DFT results

compound	space group	system	functional	remark	defect formation energy [eV]
LaBiAl2O6	I-42m	neutral Al vacancy, 40-atom cell, from the pure elements	DFT (PBEsol)	-	11.3
Al1 N2 Sc1	P$\bar{4}$m2	neutral Sc vacancy, 32-atom supercell, elemental reference states	DFT (PBE)	-	8.6
O8 Si1 Zr3	Cmmm	neutral Zr vacancy (site 1 of 2), 24-atom supercell, elemental reference states	r2SCAN meta-GGA	-	15.7
Pt	Fm$\bar{3}$m	neutral Pt interstitial, 27-atom supercell, elemental reference states	DFT (PBE)	-	7.6
Nb1 Te4 W1	P$\bar{6}$m2	neutral W antisite on the Nb site, 24-atom supercell, elemental reference states	DFT (PBEsol)	doubtful: it includes the strain energy of another functional's geometry	1.2
Hf1 N3 Ti1 Zr1	Imm2	neutral Hf vacancy, 30-atom supercell, elemental reference states	DFT (PBEsol)	-	3.0
S2 Se3 Te3 Zr4	P3m1	neutral Se vacancy (site 3 of 3), 48-atom supercell, elemental reference states	rVV10	-	2.3
WO3	P4/nmm	neutral O vacancy (next to 2 W), 32-atom cell, W-rich	RPBE	doubtful: it includes the strain energy of another functional's geometry	0.7
Ba2ZrTiO6	Fm-3m	neutral Ba vacancy, 40-atom cell, from the pure elements	PET-OMat-S (machine-learned potential)	-	7.9
TlBiS2	R-3m	neutral S vacancy, 28-atom cell, from the pure elements	MACE-MPA-0 (machine-learned potential)	-	1.5
Ir1 O2	-	neutral O vacancy in a sheet, 36-atom supercell, O-rich conditions	r2SCAN meta-GGA	-	2.5
In3Sb2As	P21	neutral Sb vacancy (site 2 of 2), 24-atom cell, from the pure elements	DFT (PBE)	-	1.9
La1 Lu1 O6 Y2	P3m1	neutral La antisite on the Y site (4-fold site), 30-atom supercell, elemental reference states	DFT (PBEsol)	-	0.6
Hf2ZrTa3N6	P3m1	neutral Hf vacancy (site 2 of 2), 48-atom cell, from the pure elements	r2SCAN meta-GGA	-	1.1
Ge3 Sn1	P$\bar{4}$m2	neutral Ge vacancy (next to 2 Ge and 2 Sn), 32-atom supercell, Ge-rich conditions	r2SCAN meta-GGA	doubtful: it includes the strain energy of another functional's geometry	2.1
Al2 O3	R3m	neutral O vacancy (site 2 of 3), 35-atom supercell, Al-rich conditions	DFT (PBE)	-	1.5
Ge1 Sb2 Se1 Te3	-	neutral Ge vacancy in a sheet, 28-atom supercell, elemental reference states	PET-OMat-S (machine-learned potential)	-	1.0
Mo1 Se3 Ta1 Te1	P3m1	neutral Mo antisite on the Se site (site 1 of 3), 24-atom supercell, elemental reference states	PET-MAD-S 1.6 (machine-learned potential)	doubtful: it includes the strain energy of another functional's geometry	4.4
Mg1 O2 Zn1	P3m1	neutral Zn antisite on the Mg site, 36-atom supercell, elemental reference states	DFT-LDA	doubtful: it includes the strain energy of another functional's geometry	2.4
GeSi2O6	C2	neutral O vacancy (site 3 of 3), 36-atom cell, from the pure elements	SevenNet-0+D3(BJ) (machine-learned potential)	-	4.6
Al2 As1 P1	P3m1	neutral Al vacancy (next to 3 As and 1 P), 36-atom supercell, elemental reference states	r2SCAN meta-GGA	doubtful: it includes the strain energy of another functional's geometry	4.8
Cd1 O2 Zn1	Pmm2	neutral O interstitial, (100) biaxial strain ε = +1% (indexed on the ordered crystal's axes), 32 atoms per cell, elemental reference states	DFT-LDA	doubtful: it includes the strain energy of another functional's geometry	0.2
Cu3PS4	Pmn21	neutral S-on-Cu antisite (site 2 of 2), 32-atom cell, from the pure elements	TPSS	doubtful: it includes the strain energy of another functional's geometry	1.9
Al3 Ga1 O6	Cm	neutral O vacancy (site 5 of 6), 40-atom supercell, elemental reference states	MACE-MPA-0 (machine-learned potential)	-	7.1